| Formula | Symmetry | System | Theory | Remark | Electron band mass [m₀] | experiment |
|---|---|---|---|---|---|---|
| ordered W0.5Mo0.5S0.5Se1.5 | Pmn21, orthorhombic | -0.5% (010) biaxial strain | GFN1-xTB (tight binding) | - | 0.85 | - |
| GaYN2 | R3m | - | GGA-PBE | - | 0.14 | - |
| ordered GeSe0.75Te0.25 | Pm, monoclinic | - | r²SCAN+rVV10 | - | 0.27 | - |
| Sn2F3I | Cmcm | +1% uniaxial strain along [100] | GGA-PBEsol | - | 0.38 | - |
| C | Fd-3m | -2% biaxial strain in the (001) plane | GGA-PBEsol | - | 0.39 | unstrained C (diamond, Fd-3m): electron mass = 0.386 m_e (single crystal, conductivity, time-resolved cyclotron resonance) |
| ordered Sn0.25Si0.25Ge0.5O2 | P2/m, monoclinic | shear strain of +2.25% between the [001] and [010] directions | r²SCAN+D3(BJ) | doubtful: the differences between the cells may be largely numerical noise or rounding | 0.26 | - |
| Mg6STe5 | Cm | - | GGA-PBE | - | 0.22 | - |
| ordered MoS0.5Te1.5 | Imm2, orthorhombic | -1% (010) biaxial strain | r²SCAN+rVV10 | - | 0.65 | - |
| Ge3 O9 Ti1 Zr2 | Amm2, orthorhombic | - | GGA-PBEsol | doubtful | 0.63 | - |
| ordered Sr0.5Ca0.5O | P-6m2, hexagonal | +2% uniaxial deformation along [1-100] | PBE+D3 | doubtful | 0.73 | - |
| MgCdZn2O4 | Pm | - | GGA-PBE | - | 0.17 | - |
| In5AlP6 | Pm | +2% biaxial strain in the (001) plane | mBJ | - | 0.12 | - |
| Pb4 Sn3 Te7 | C2/m, monoclinic | - | GGA-PBE | doubtful | 0.12 | - |
| La1 O3 Sc1 | P3m1, trigonal | - | DFT-LDA | - | 1.02 | - |
| CdZn3SeTe3 | P3m1 | - | PBE+D3(BJ) | - | 0.09 | - |
| C2 Cs1 Lu1 O6 | C2/c, monoclinic | -1% uniaxial deformation along [100] | r²SCAN+D4 | - | 1.05 | - |
| InGaAl2N4 | P-42m | - | PBE+D3(BJ) | - | 0.21 | - |
| marcasite FeS2 | - | +0.8% uniaxial deformation along [001] | GGA-PBE | - | 1.48 | - |
| ordered Cd0.25Zn0.5Hg0.25Se0.5Te0.5 | Cmm2, orthorhombic | - | r2SCAN meta-GGA | - | 0.07 | - |
| F3 H1 Hg1 Mg1 | Cmcm, orthorhombic | - | GGA-PBEsol | - | 0.67 | - |
| Ba1 F1 Li1 Te1 | P4/nmm, tetragonal | - | PW91 | - | 0.49 | - |
| ordered WS1.5Te0.5 | Imm2, orthorhombic | +0.5% uniaxial deformation along [100] | rev-vdW-DF2 | doubtful: the gap is so narrow that the bands may be inverted | 0.43 | - |
| Mg2 O3 Zn1 | P-3m1, trigonal | -0.5% (11-20) biaxial strain | GGA-PBEsol | - | 0.31 | - |
| ordered In0.25Ga0.75P | R3m, rhombohedral | - | GGA-PBEsol | - | 0.12 | - |
| β-quartz SiO2 | - | +2% (11-20) biaxial strain, out-of-plane dimension fixed | GGA-PBE | - | 0.50 | SiO2 (amorphous): electron mass = 0.5 m_e (film, tunnelling effective mass, thermally grown thin oxide, Fowler-Nordheim tunnelling) |
| B1 RbF | - | -3% (110) biaxial strain, out-of-plane dimension fixed | RPBE+D3 | - | 0.50 | - |
| Al2 As3 Ga1 | P3m1, trigonal | - | MS2 | - | 0.11 | - |
| Ge1 N2 O1 Si1 | P21, monoclinic | -3% (100) biaxial strain | GGA-PBE | - | 0.43 | - |
| Li2CdSiTe4 | I-4 | +6.75% shear strain between [100] and [001] | PW91 | doubtful | 0.61 | - |
| ordered Na0.5Li0.5Cl0.5Br0.5 | R3m, rhombohedral | - | LDA (VWN) | - | 0.37 | - |
| Be3ZnO3S | Pm | - | GGA-PBEsol | - | 0.42 | - |
| matlockite-type SrFCl | P4/nmm, tetragonal | -2.4% (001) biaxial strain | GGA-PBE | - | 0.57 | - |